Simulation summary

compound, case, theory, remark, result
polar orthorhombic HfO2 (space group 29) with cation-site Gd at 6.25% and compensating O vacancies on 1.56% of the O sublattice, "zero pressure, one Hf30Gd2O63 SQS", DFT-HSE06, not checked against measurements; 4f levels left out, theoretical band gap (counting any defect levels) 4.99 eV
layered hexagonal (held flat) GaN with Mg on 4.17% of the cation sites and Si on 4.17% of the cation sites, "stress-free, one quasi-random Ga44Mg2Si2N48 cell", DFT-r2SCAN, the same calculation in HSE06 missed its lab check, theoretical band gap (counting any defect levels) 1.90 eV
"(Gd, Ta):HfO2, antipolar orthorhombic Pbca, Gd/(all cations) = 12.5%, Ta/(all cations) = 12.5%", "zero pressure, one Hf24Gd4Ta4O64 SQS", DFT-PBEsol, not checked against measurements; 4f levels left out, theoretical band gap (counting any defect levels) 3.43 eV
rutile TiO2 with 2 Ti replaced by In and 2 O by F in a supercell of 8 formula units, "lowest arrangement found, stress-free, space group Amm2", HSE06 on r²SCAN+rVV10 geometries, not checked against measurements, theoretical band gap 3.83 eV
monoclinic (P21/c) HfO2 with Y on 6.25% of the cation sites and Ta on 6.25% of the cation sites, "clamped to the polar phase's (001) plane at -2% biaxial strain, in its own lowest orientation, one quasi-random Hf28Y2Ta2O64 cell", HSE06 on r²SCAN+rVV10 geometries, not checked against measurements, theoretical band gap (counting any defect levels) 5.34 eV
polar o-ZrO2 co-doped on the cation sublattice with Sc (6.25%) and Ta (6.25%), "fully relaxed, one Zr28Sc2Ta2O64 SQS, lowest unconstrained polarization switching pathway found for 32 f.u.", HSE06 on r²SCAN+rVV10 geometries, -, theoretical band gap (at the transition state) 5.50 eV
a (001) superlattice of rutile TiO2 and SiO2, "5 and 1 cation planes in turn, stress-free, space group C2/m", DD-PBE0 on r²SCAN+rVV10 geometries, not checked against measurements, theoretical band gap 3.07 eV
polar o-HfO2 co-doped on the cation sublattice with La (3.12%) and Nb (3.12%), "zero pressure, one Hf30LaNbO64 SQS", r²SCAN+rVV10, not checked against measurements, theoretical band gap (counting any defect levels) 3.49 eV
HfO2 with the monoclinic P21/c structure and dual cation substitution by Al (6.25%) and V (6.25%), "zero pressure, one Hf28Al2V2O64 SQS", DFT-PBEsol, not checked against measurements, theoretical band gap (counting any defect levels) 1.84 eV
polar orthorhombic ZrO2 (space group 29) with cation-site Al at 6.25% and compensating O vacancies on 1.56% of the O sublattice, "(111) epitaxial film, +2% biaxial strain, alloy modeled by one Zr30Al2O63 SQS", DFT-r2SCAN, not checked against measurements; the polar phase is strongly distorted, theoretical band gap (counting any defect levels) 4.02 eV
tetragonal P42/nmc HfO2 with Si substituting 6.25% of the cations, "ε_xx = ε_yy = -3% referred to the polar phase's (111) plane, this phase's own lowest-energy orientation, one SQS realization, Hf30Si2O64", HSE06 on r²SCAN+rVV10 geometries, "not checked against measurements; the tetragonal cell is distorted, and is tetragonal only on average", theoretical band gap (counting any defect levels) 6.22 eV
180-degree domain wall lying in the (110) plane of tetragonal BaTiO3, "-2.5% in-plane biaxial strain, polar axis out of plane", r²SCAN+rVV10, not checked against measurements, "theoretical band gap (of a single domain, on the supercell's k-mesh) 2.35 eV; theoretical band gap (with the walls, on the supercell's k-mesh) 2.33 eV; valence-band edge shift with respect to the single domain 0.00 eV; CBM relative to the single-domain CBM -0.01 eV"
the 180° domain wall on (100) in polar orthorhombic (Pca21) Zr0.75Hf0.25O2, "with the tetragonal pattern reversed and the polar layers in register, cations ordered with one Hf in each 12-atom cell", HSE06 on r²SCAN+rVV10 geometries, not checked against measurements, "theoretical band gap (of a single domain, on the supercell's k-mesh) 5.60 eV; theoretical band gap (with the walls, on the supercell's k-mesh) 5.39 eV; valence-band edge shift with respect to the single domain 0.14 eV; CBM relative to the single-domain CBM -0.08 eV"
polar orthorhombic (Pca21) Hf0.5Zr0.5O2 with Mn on 6.25% of the cation sites and compensating vacancies on 3.12% of the O sites, "stress-free, one quasi-random Hf15Zr15Mn2O62 cell", DFT-HSE06, not checked against measurements, theoretical band gap (counting any defect levels) 3.75 eV
"Sc:HfO2, tetragonal P42/nmc, 6.25% cation-site substitution with 1.56% compensating and 1.56% additional uncompensated O-site vacancies", "zero pressure, one Hf30Sc2O62 SQS", DFT-HSE06, "not checked against measurements; the tetragonal cell is distorted, and is tetragonal only on average", theoretical band gap (counting any defect levels) 2.27 eV
rock salt Al0.83Sc0.17N with Gd on 4.17% of the cation sites, "stress-free, one quasi-random Al38Sc8Gd2N48 cell", DFT (LDA), the same calculation in HSE06 missed its lab check; 4f levels left out, theoretical band gap (counting any defect levels) 1.40 eV
"Ga0.75Sc0.25N, layered hexagonal, buckling suppressed by constraint, La dopant on 4.17% of cation sites", "zero pressure, one Ga34Sc12La2N48 SQS", r²SCAN+rVV10, the same calculation in HSE06 missed its lab check, theoretical band gap (counting any defect levels) 1.75 eV
Hf-substituted rutile TiO2 (1 Hf_Ti per 8-f.u. cell), "sp. gr. C2/m, zero applied stress", r²SCAN+rVV10, not checked against measurements, theoretical band gap 2.34 eV
O-deficient orthorhombic Pca2_1 HfO2 with uncompensated vacancies on 1.56% of the O sites, "(001) film at +2% biaxial strain, Hf32O63 cell, lowest unconstrained path found for polarization reversal in 32 formula units", HSE06 on r²SCAN+rVV10 geometries, the saddle is unconfirmed, theoretical band gap (at the transition state) 2.55 eV
RP-phase Sr2TiO4 co-doped with 2 La and 2 Na at the Sr site per 4 f.u., "lowest arrangement found, stress-free, space group Cmm2", HSE06 on r²SCAN+rVV10 geometries, not checked against measurements, theoretical band gap 3.71 eV
P21/c monoclinic phase of ZrO2 with Sr dopants at 3.12% of cation sites and charge-neutralizing O vacancies at 1.56% of sites, "ε_xx = ε_yy = -1% referred to the polar phase's (001) plane, this phase's own lowest-energy orientation, one SQS realization, Zr31SrO63", HSE06 on r²SCAN+rVV10 geometries, not checked against measurements, theoretical band gap (counting any defect levels) 5.26 eV
"tetragonal P42/nmc phase of ZrO2 with Gd (6.25% of cation sites) and Ti (3.12% of cation sites), charge-balanced by vacancies on 1.56% of the O sublattice", "zero pressure, one Zr29Gd2TiO63 SQS", DFT-r2SCAN, not checked against measurements; 4f levels left out, theoretical band gap (counting any defect levels) 4.06 eV
"polar orthorhombic ZrO2 whose cation sites are 6.25% Al and 3.12% Ce, with 1.56% of the O sites vacant to compensate", "zero pressure, one Zr29Al2CeO63 SQS", DFT (LDA), not checked against measurements, theoretical band gap (counting any defect levels) 1.78 eV
oxygen-deficient antipolar Pbca HfO2 with cation fractions of 6.25% Al and 3.12% Ce compensated by vacancies at 1.56% of the oxygen positions, "zero pressure, one Hf29Al2CeO63 SQS", HSE06 on r²SCAN+rVV10 geometries, not checked against measurements, theoretical band gap (counting any defect levels) 3.84 eV